With r²SCAN, we obtain for TiNb3O8 in Immm (-2% biaxial strain in the (001) plane) a lattice constant a of 5.822 Å, a lattice constant b of 6.593 Å, a lattice constant c of 6.933 Å, a density of 5.672 g/cm³, a mean distance to the nearest neighbour of 1.955 Å and a shortest distance from Ti to its first shell of neighbours of 1.935 Å. With GGA-PBEsol, we obtain for Ti2IrNiSi2 in Pmn2_1 (-1.5% biaxial strain in the (100) plane) a density of states within about 0.4 eV of the Fermi level of 0.642 states/eV per atom, an energy relative to the unstrained cell of 6.555 meV/atom and a mean in-plane stress, positive in tension of -5.028 GPa. Calculations on NaYF4 in R-3m (at 7.5 GPa) with DFT-LDA yield a change in volume of -9.033 %. Calculations on W3MoO12 in Pmm2 (-2.4% biaxial strain in the (001) plane, other dimensions held) with GGA-PBE yield a calculated band gap of 0.37 eV. Calculations on CaCu3Ti4O12 in Im-3 (+1.5% biaxial strain in the (001) plane) with GGA-PBE yield a magnetic moment of 0.15 μB/atom. With r²SCAN, we obtain for cubic potassium bismuthide (+2% uniaxial strain along [110]) (remark: without LO-TO splitting) a highest zone-center phonon of 114 cm-1. Calculations on zinc metasilicate in C2/m (+1% uniaxial strain along [010]) with PET-MAD-S 1.6+D3(BJ) (machine-learned potential) (remark: without LO-TO splitting) yield a highest zone-center phonon of 936 cm-1. With GGA-PBE, we obtain for SnSi3O8 in C2/m (+0.5% biaxial strain in the (100) plane) an electron effective mass of 0.34 m_e.